Calculated properties

Q: What does r²SCAN give for a Ru-for-In substitution in cubic ordered In0.25Al0.75P (space group P-43m) (an ordered alloy)?
A: The Bader charge of the Ru atom (defect charge +1) is 0.25 e, the Bader charge of the Ru atom (defect charge 0) is 0.23 e, the Bader charge of the Ru atom (defect charge -1) is 0.19 e and the Bader charge of the Ru atom (defect charge -2) is 0.12 e.